Calculations on a Mg-site vacancy in MgO (charge +2, spin 2, about D4h symmetry, nucleus: O with 6 Mg at 2.08 to 2.14 Å, 2.94 Å from the atom with the most spin, mean of 8 alike) with r²SCAN on HSE06 geometries (remark: HSE06, which gave the structure, may spread the hole too far; in a test radical the isotropic part was over 25% off the all-electron value) yield an isotropic ¹⁷O hyperfine constant A$_{iso}$ of -1.01 MHz and an A$_{dip}$(¹⁷O) (A∥ = A$_{iso}$ + 2A_dip) of -1.54 MHz.
With DFT (PBEsol), we obtain for the band of the bend of OH bonded to two Hf (the higher in wavenumber of 2 such; one mode per cell) at the reacting site after the step Hf-O-H* + HfCl4 → Hf-O-HfCl3* + HCl (earlier: HfCl4 binds at O-H and loses Cl as HCl, then H2O replaces the grafted group's Cl with OH, releasing HCl (three times)) on OH-terminated α-cristobalite SiO$_2$(101) with 4.9 single Si-OH groups per nm² (cell area 1.6 nm²) (remark: not checked against measurements; the product may have lower forms; rough, from few k-points) a total in-plane IR intensity per cell (both components added) of 380 km/mol.
With HSE06 on r²SCAN geometries, we obtain for GaAs (F-43m) with B on 6.25% of the Ga sites (1.4×10²¹ cm⁻³) (periodic array of neutral dopants, at the undoped r2SCAN lattice, no spin-orbit coupling) (remark: not checked against measurements) a conduction band velocity renormalization v/v$_{undoped}$ at the nominal Fermi level for one electron per dopant (corrected for Brillouin-zone folding) of 0.97, a spectral weight retained by the unfolded CB at the energy that one electron per dopant would fill it to of 90 %, a projection of the conduction band onto B atoms at the Fermi energy for one electron per dopant atom of 4.3 % and a pre-doping CB weight on the replaced atom at E$_F$ for 1 e⁻ per dopant of 3.9 %.
Calculations on single Zr atom on freestanding graphene with an alternating N/O-substituted divacancy of 4 rim atoms (at the top of the penetration barrier) with r²SCAN+rVV10 (remark: the spin state depends on the k-mesh) yield an atomic moment of zirconium by Hirshfeld analysis of 1.10 Bohr magnetons and a total spin magnetic moment of 2 Bohr magnetons.
Calculations on substitutional Ir on the Co site in B20 CoSi with DFT (PBEsol) (remark: not checked against measurements) yield a formation energy change ΔE$_{form}$ for a -1.5% hydrostatic change in cell volume of 146 meV, a formation energy change ΔE$_{form}$ for a +1.5% hydrostatic change in cell volume of -137 meV, a change in defect formation energy at -2% biaxial strain in the (001) plane of 250 meV, a change in defect formation energy at +2% biaxial strain in the (001) plane of -209 meV, a strain-induced shift in formation energy, uniaxial stress along [100], ε = -1% of 43 meV and a strain-induced shift in formation energy, uniaxial stress along [100], ε = +1% of -40 meV.
With RPBE, we obtain for NH$_2$ on TiN(111) with the next N layer replaced by a full layer of O (1.08 intact molecules per nm²) (remark: an idealized termination; a bond of the surface opens) a d$_{min}$(N_ads-Ti_surf) of 1.90 Å.
With r²SCAN ΔSCF on r²SCAN+rVV10 geometries, we obtain for an O atom (in C7H5CoO2; bonded to C) of reacted CoCp(CO)2 (inserted into a surface Si-Si bond) on (2×1)-reconstructed Si(100) surface with each dimer atom capped by one F (adsorbed at a surface density of 0.85 × 10¹⁴ per cm²) (remark: its lab check passed, but had no case like this; other products may be lower) an E$_B$(O 1s) (adsorbate-free surface E$_{vac}$ = 0, calibrated to one experimental line) of 538.66 eV.
With PBEsol ΔSCF on r²SCAN+rVV10 geometries, we obtain for an O atom (bonded to Si and Ti of the surface) of reacted N2O (split into N2 (on Ti) and O (on Si and Ti)) on pristine C54 TiSi$_2$(001) (adsorbed at a surface density of 0.64 × 10¹⁴ per cm²) (remark: not checked against measurements; the thin slab distorts; the surface is metastable, as it has a lower form; other products may be lower) an O 1s CLS vs. N-bonded O in gas-phase N$_2$O (WF of the adsorbate-free surface added) of -7.93 eV.
With PBE0-D3(BJ), we obtain for the gas-phase reaction AsH2(OiPr) → AsH2 + OiPr a length of the As-O bond to the dissociating ligand before dissociation of 1.781 Å, a total Wiberg-Mayer bond order to the dissociating ligand of 0.85, a relaxed force constant of the bond that breaks of 357 N/m, a QTAIM charge of the leaving ligand in the reactant of -0.59 e and an electronic dissociation energy with fragments kept at their geometries in the reactant of 287 kJ/mol.
With optB88-vdW//r²SCAN+rVV10, we obtain for the reaction Mo(CO)6 → Mo(CO)5* + CO* at a full inhibitor layer of butyl(dimethylamino)dimethylsilane (bound by SiMe2(nBu)(NMe2) → SiC8H20N* + ½ H2; 2.0 per nm²), less one molecule per cell, on Mo (110), bare (1.54 nm² supercell) (remark: not checked against measurements) a transition-state energy relative to the separated reactants of -4.41 eV, a transition-state energy difference between the inhibited and uninhibited surfaces (inhibited − uninhibited, each at its best site) of -0.09 eV and a reaction energy from the separated reactants to the adsorbed products of -4.67 eV.
With LAK ΔSCF on r²SCAN geometries, we obtain for an O atom (neighbours Ga at 1.94 Å (which has 3 O), Zn at 1.95 Å (4 O), In at 2.04 Å (5 O); 2.61 Å from the defect) at an O vacancy holding one H (charge -1; as H on metal; the missing O was bonded to 2 Ga and 1 Zn; nearest metals Ga at 1.4 Å, Ga at 1.4 Å, Zn at 1.9 Å, Ga at 3.8 Å and In at 3.8 Å) in a-InGaZnO$_4$ at a low density of 5.24 g/cm³ (remark: not checked against measurements; a learned potential made the glass; metals trap two of the electrons, and in HSE06 such forms are almost never as stable as charge +1; without the cell's charged background, about 0.2 eV higher per unit of positive charge) a core-electron binding energy shift ΔCEBE of O 1s from the O mean in the defect-free film of -0.48 eV.
With a collision-limit estimate on ωB97M(2)//PBE0-D3(BJ), we obtain for the gas-phase reaction SnCl2(NH3) → SnCl2 + NH3 (remark: not checked against measurements) an upper bound on log10(k∞/s⁻¹) at 200 °C of 7.2, an upper bound on log10(k∞/s⁻¹) at 300 °C of 8.8 and an upper bound on log10(k∞/s⁻¹) at 400 °C of 10.0.
Calculations on the gas-phase reaction MoO2I2 + H2 → MoO2HI + HI with r²SCAN-D4//PBE0-D3(BJ) (remark: not checked against measurements) yield a reaction enthalpy at 298 K of 139.3 kJ/mol.
Calculations on gaseous ZnMe(O2CH)⁻ (doublet, anion of: (formato)(methyl)zinc) with ωB97X-D3(BJ) yield a Hirshfeld atomic charge of Zn of 0.03 e, a methyl ligand Hirshfeld charge q(Me) of -0.40 e, a Hirshfeld charge on the formato ligand of -0.63 e, a spin population (Hirshfeld) of the zinc atom of 0.77, a Hirshfeld spin population of the methyl group of 0.15 and a Hirshfeld spin population on the formato ligand of 0.09.
With r²SCAN+rVV10, we obtain for MeSH adsorbed on hydroxylated monoclinic ZrO2(-111), with 4.5 bridging OH per nm² (0.75 intact molecules per nm²) (remark: at best metastable, as a reacted form is lower in r2SCAN+rVV10) a sum of the net atomic Bader charges over the adsorbate of 0.04 e and a ΔE$_{vac}$ on adsorption of -0.25 eV.
With CCSD(T)//ωB97X-D3(BJ), we obtain for the homogeneous gas reaction in which NbI$_5$ and Si$_2$H$_6$ swap ligands to yield NbHI$_4$ and SiH$_3$SiH$_2$I (remark: not checked against measurements) an enthalpy of reaction at 298 K of 7.1 kJ/mol.
Calculations on gaseous Ta(OH) with ωB97M-V//PBE0-D3(BJ) (remark: spin-orbit coupling is treated only roughly) yield an energy of the quintet relative to the triplet of 59.8 kJ/mol and an E(BS singlet) − E(triplet) of 35.7 kJ/mol.
Calculations on a free-standing Hf$_{0.5}$Zr$_{0.5}$O$_2$ slab (parent phase: polar orthorhombic Pca21, orientation: (010), cation layers: 6) (polarized along c, alternating planes of hafnium and zirconium, 1 oxygen per 27 Å² of each face exchanged for 2 chlorine apiece) with r²SCAN+rVV10 (remark: not checked against measurements) yield a ratio of mid-film to bulk polar displacement along the bulk polar direction of 104 %, an absolute in-plane polar displacement of the cations with respect to the anions at mid-film of 0.300 Å and an absolute value of the out-of-plane polar displacement u$_{OOP}$ (cations relative to anions, slab centre) of 0.000 Å.
With transition-state theory on r²SCAN-D4//PBE0-D3(BJ), we obtain for the gas-phase reaction SnBr4 + NH3 → SnBr3(NH2) + HBr (remark: not checked against measurements; the saddle lies below the separated products; the barrier from the reactants' complex may be much higher) a log10(k$_{obs}$/s⁻¹) under pseudo-first-order conditions, 100 Pa co-reactant, 200 °C of -3.4, a log10(k$_{obs}$/s⁻¹) under pseudo-first-order conditions, 100 Pa co-reactant, 300 °C of -2.2 and a log10(k$_{obs}$/s⁻¹) under pseudo-first-order conditions, 100 Pa co-reactant, 400 °C of -1.4.
Calculations on wurtzite AlN with Zn on 8.33% of the cation sites and Si on 8.33% of the cation sites ((0001) film at 0% biaxial strain, one quasi-random Al40Zn4Si4N48 cell, uniform polarization reversal through the layered hexagonal structure) with r²SCAN+rVV10 (remark: not checked against measurements) yield a switching barrier E$_b$ of 456.0 meV per formula unit, a reaction energy of polarization switching, E$_{final}$ − E$_{initial}$, without dopant rearrangement of 0.7 meV per formula unit and a P$_s$ along c (ΔP/2) of 136.5 μC/cm2.
Calculations on ZrSi2-type HfSi$_2$ (r²SCAN meta-GGA geometry, axes labelled b, a, c from longest to shortest) with r²SCAN + SOC + Boltzmann transport with a constant mean free path (remark: the same calculation in r2SCAN missed its lab check; so anisotropic that a polycrystal's value can lie far from the mean) yield an apparent charge-carrier density from the modulus of the mean Hall constant at 295 K of 0.377 ×10²² cm⁻³ and a Hall mobility at 295 K normalized to a 1 nm mean free path of 7.37 cm²/Vs.
Calculations on interstitial F in anatase TiO2 (I41/amd) with DFT (r2SCAN) (remark: this charge state isn't settled) yield a QTAIM charge of the F atom with the defect in the +3 charge state of -0.76 e.
Calculations on SiH$_3$ on unpassivated CoSi$_2$(111), Si-Co-Si trilayer-terminated (0.91 intact molecules per nm²) with vdW-DF2 yield a d$_{min}$(Si_ads-Co_surf) of 2.30 Å.
With r²SCAN on HSE06 geometries, we obtain for a C interstitial defect in m-HfO$_2$ (charge -1, spin 1/2, about C1 symmetry, nucleus: O with 4 Hf at 2.12 to 2.32 Å, 2.64 Å from the atom with the most spin) (remark: this charge is never the stable one; the sign means little, as η is near 1) an oxygen-17 quadrupole coupling constant (QCC) of 0.52 MHz.
With B2GP-PLYP-D3(BJ)//ωB97X-D3(BJ), we obtain for the gas-phase dissociative electron attachment e⁻ + GaMe2(OMe) → GaMe2 + OCH3⁻ (remark: not checked against measurements) a minimum energy thermochemically required for the reaction at 0 K of 2.62 eV.
Calculations on substitutional Cu on the Ga site in β-Ga$_2$O$_3$ (octahedral Ga site, neutral charge state with 2 unpaired electrons, defect concentration 1×10²⁰ cm⁻³) with r²SCAN + T-matrix and Boltzmann transport (remark: this method missed its lab check; leaves out scattering by the defect's spin or reorientation) yield an avg. phonon-defect scattering rate (ΔM only, f = 1.5 THz) of 0.0034 ns⁻¹, an avg. phonon-defect scattering rate (ΔM only, f = 2 THz) of 0.013 ns⁻¹, an avg. phonon-defect scattering rate (ΔM only, f = 3 THz) of 0.065 ns⁻¹, an avg. phonon-defect scattering rate (ΔM only, f = 4 THz) of 0.55 ns⁻¹ and an avg. phonon-defect scattering rate (ΔM only, f = 6 THz) of 0.83 ns⁻¹.
With LAK on r²SCAN geometries, we obtain for an O atom (bonded to 3 In and 1 Zn at 1.98 to 2.34 Å) in amorphous In-Zn-O with In:Zn = 2:1 (melt-quench model no. 2, without defects) (remark: such values missed their lab check; a learned potential made the glass) an oxygen-17 quadrupolar coupling C_Q of -1.68 MHz.
With r²SCAN+rVV10, we obtain for tetragonal (P42/nmc) Hf0.5Zr0.5O2 with Ca on 3.12% of the cation sites and compensating vacancies on 1.56% of the O sites (clamped to the polar phase's (001) plane at -1% biaxial strain, in its own lowest orientation, one quasi-random Zr16Hf15CaO63 cell) (remark: this method missed its lab check) a ΔE relative to the polar Pca2_1 film of 36.6 meV per formula unit.
Calculations on the (10-10)-plane 180° domain wall of wz-Al$_{0.750}$Yb$_{0.250}$N (zigzag inversion domain boundary (IDB*), single random configuration of 216 sites) with r²SCAN+rVV10 (remark: not checked against measurements) yield a domain-wall energy of 139 mJ/m² and a mean domain-wall motion barrier (rigid planar wall, one step) of 408 mJ/m².
Calculations on Ga on Si's site in zinc-blende GeSi (F-43m) (ordered model, charge -1, no free-carrier scattering) with HSE06 (partly with r²SCAN force constants) + T-matrix and Boltzmann transport (remark: the same calculation in r2SCAN missed its lab check on dopants that give free carriers; the real, disordered material conducts heat much less well) yield a κ$_L$ at room temperature with 1 × 10¹⁷ defects/cm³ of 133 W m-1 K-1, a lattice thermal conductivity at room temperature for a defect concentration of 1 × 10¹⁸ cm⁻³ of 131 W m-1 K-1, a κ$_L$ at room temperature with 1 × 10¹⁹ defects/cm³ of 117 W m-1 K-1, a lattice thermal conductivity κ$_L$ (300 K, 1e20 defects/cm³) of 74.7 W m-1 K-1 and a lattice part of the thermal conductivity at room temperature with 1 × 10²¹ defects per cm³ of 33.1 W m-1 K-1.
With harmonic transition-state theory on optB88-vdW//rev-vdW-DF2, we obtain for the fragmentation of surface-bound Al(N(CH$_3$)$_2$)(acac) into Al(N(CH$_3$)$_2$) and acetylacetonate adsorbates on RhAl(110) terminated by aluminum and rhodium (acac: acetylacetonate) (remark: the same calculation in rev-vdW-DF2 missed its lab check on barriers; DFT didn't follow the whole path) a log₁₀ of the forward rate constant k$_f$ (s⁻¹) at 200 °C of -1.8, a log₁₀ of the forward rate constant k$_f$ (s⁻¹) at 300 °C of 1.1, a log₁₀ of the forward rate constant k$_f$ (s⁻¹) at 400 °C of 3.1 and a lg(k$_{rev}$/s⁻¹) at 300 °C, site-normalised, unit coverages of 12.6.
Calculations on a Hf atom (bonded to 6 O at 1.96 to 2.34 Å; 2.2 Å into the amorphous HfO2 from the interface) in a stack of amorphous HfO2 on monolayer MoS2 with r²SCAN ΔSCF on HSE06+D3(BJ) geometries (remark: atoms' shifts narrowly missed their lab check; one small model of the interface; the frozen core made Hf's shifts 21% too large in test molecules) yield a Hf 4f core-level shift with respect to the mean binding energy in the a-HfO$_2$ interior of -0.24 eV.